crystal; symmetry; system; theory; remark; result
Sr2Ir2InSi; P4mm; hafnium substitutional on strontium (Hf_Sr) (9-fold site), substituted fraction x = 1/8; HSE06 hybrid DFT; -; density of states within about 0.4 eV of the Fermi energy 0.409 states/eV per atom
Pd6CoAl2; Fmmm; -; GGA-PBEsol; -; formation energy per atom -0.5 eV per atom
CoPtNi2; I-4m2; -; rev-vdW-DF2; -; net spin moment 0.8 μ_B/atom
Cu2SiO3; Cmc21; (110) surface, 14.0 Å film; LAK; -; ionization potential (IP) 5.9 eV
Pt4GaSn(101) surface; P4/mmm; slab thickness = 3.4 Å; MACE-MPA-0 (machine-learned potential); -; γ_surf 1.2 J/m²
Y3RhAl3Sn2(10-10) surface; P-62m; slab thickness = 12.4 Å; HSE06 hybrid DFT; -; density of states within about 0.2 eV of the Fermi energy 0.339 states/eV per atom
B2 RuAl; Pm-3m; -; optB88-vdW; -; density of states within about 0.4 eV of the Fermi energy 0.788 states/eV per atom
ruthenium diboride; Pmmn; aluminum substitutional on ruthenium (Al_Ru), substituted fraction x = 1/8; r2SCAN+SOC; -; substitution energy E_sub 1.8 eV
InAlPSb; P3m1; -; PET-OMAD-S (machine-learned potential); -; formation energy per atom -0.2 eV per atom
Na3Ba3PBi2; P31m; neutral Ba vacancy, 27-atom cell; r2SCAN meta-GGA; -; "calculated maximum gap around the Fermi energy 1.013 eV; calculated gap between the highest occupied and lowest unoccupied levels 0.000 eV"
SrAl2Te4; Cccm; neutral Al vacancy, 28-atom cell, from the pure elements; r2SCAN meta-GGA; -; defect formation energy 3.2 eV
Ga8Te3Se3S2; Cm; neutral gallium-site vacancy (V_Ga) (site 8 of 8), 32-site supercell, all Δμ = 0 relative to the elemental phases; PBEsol+D3(BJ); doubtful: it includes the strain energy of another functional's geometry; defect formation energy 2.4 eV
SrBiAs; Cmcm; neutral As-on-Bi antisite, 30-atom cell; rVV10; doubtful: the cells may differ in a second way, such as a distortion that only some of them made, so their differences needn't come from the stated change; density of states within about 0.4 eV of the Fermi energy 0.372 states/eV per atom
FeRhNi2; I4/mmm; -; r2SCAN meta-GGA; -; "density of states within about 0.4 eV of the Fermi energy 0.587 states/eV per atom; spin polarisation near the Fermi level -41.59 %; largest local magnetic moment (spin contribution) 3.241 μB"
BaAg10Zn2; P-1; neutral zinc antisite on the silver site (Zn_Ag) (site 1 of 6), 26-atom supercell; DFT-LDA; -; density of states within about 0.4 eV of the Fermi energy 0.325 states/eV per atom
Cu2RhI6; R-3; -; PBEsol+DMFT; -; "maximum long-time d-shell magnetic moment in the paramagnetic phase 0.000 μB; max. instantaneous d moment 1.120 μB; quasi-particle mass in units of the bare band mass 1.003"